| compound | symmetry | case | method | calculated bandgap [eV] |
|---|---|---|---|---|
| WMo3S6Se2 | Cm | - | DFT (LDA) | 0.8 |
| ordered Sc<sub>0.5</sub>Al<sub>0.5</sub>BN<sub>2</sub> | Pm, #6 | - | DFT (LDA) | 2.0 |
| NiCoHfSi<sub>2</sub> | I-4m2, #119 | +1.2% biaxial strain in the (110) plane | RPBE | 0.0 |
| ordered Ga<sub>0.5</sub>Al<sub>0.5</sub>N | Pmc2<sub>1</sub>, #26 | - | PW91 | 3.0 |
| HfGeSi<sub>2</sub>O<sub>8</sub> | I-4m2, #119 | +1.6% biaxial strain in the (001) plane, other dimensions held | PBE0@PBE | 3.3 |
| ZnSiN<sub>2</sub> | R3m, #160 | +1.6% biaxial strain in the (0001) plane | HSE06@PBE | 2.0 |
| TaTi<sub>2</sub>ZrSi<sub>8</sub> | C222, #21 | - | r²SCAN+rVV10 | 0.0 |
| Zn4SnSiO8 | I-4 | on the lattice of Zn4GeSiO8 | PBE0@PBE | 4.6 |